r²SCAN+rVV10 predicts that Na2InNpCl6 in R3 has an electron effective mass m<sub>n</sub>* (density of states) of 18 mₑ, an effective density of states in the conduction band at 300 K of 1.9e+21 per cm³, a CB1–CB2 separation within the CBM spin channel of 0.11 eV, a separation between the spin-up and spin-down conduction band minima of 0.70 eV, a valence-band density-of-states effective mass of 20 mₑ and an effective density of states at the valence band edge at 300 K of 2.3e+21 per cm³.

r2SCAN gives Ta4Cr3 in P6/mmm a plasma frequency of 3.75 eV, a √⟨v_F²⟩ of 3.35 ×10⁵ m/s, a ρλ of 13.4 ×10⁻¹⁶ Ω m², a smallest principal plasma frequency of 3.69 eV, a maximum plasma energy ħω_p of 3.87 eV and a figure of merit ρλ along the optimal transport axis of 11.8 ×10⁻¹⁶ Ω m².

r²SCAN+rVV10 gives InTl<sub>3</sub>Br<sub>6</sub> in P4<sub>2</sub>/m a cell volume per atom of 31 Å³/atom.

HSE06 gives Pa<sub>2</sub>O<sub>4</sub>Se in R-3m a calculated smallest valence-to-conduction band separation at the same k-point of 1.93 eV, a calculated band gap in the presence of spin-orbit coupling of 1.35 eV and a calculated min. direct gap (incl. SOC) of 1.48 eV.

r2SCAN gives Cs3NaPu2O9 in P-3m1 a Pu spin moment magnitude (with SOC) of 1.12 μ_B.

r²SCAN+U gives CrGaMgO<sub>4</sub> in P4<sub>1</sub>22 an electron effective mass m<sub>n</sub>* (density of states) of 3.4 mₑ, an effective density of states in the conduction band at 300 K of 1.5e+20 per cm³, a CB1–CB2 separation within the CBM spin channel of 0.00 eV, a hole effective mass m<sub>h</sub>* of 24 mₑ, a valence-band density-of-states effective mass of 25 mₑ and an effective density of states at the valence band edge at 300 K of 3.1e+21 per cm³.

r²SCAN shifted to the HSE06 gap predicts that Eu<sub>4</sub>CaF<sub>10</sub> in Immm has a calculated absorption onset relative to the band gap of 0.92 eV, an energy at which direct absorption first reaches 10 per micrometre of 3.63 eV, an optical absorption coefficient for vertical transitions at a wavelength of 589 nm of 0.00 per μm and an ideal solar cell efficiency for a 0.5 μm thick absorber with direct absorption only of 3.2 %.

HSE06 predicts that CrNbO4 in I41md has a max abs(m) in Cr atomic spheres of 2.44 μ_B.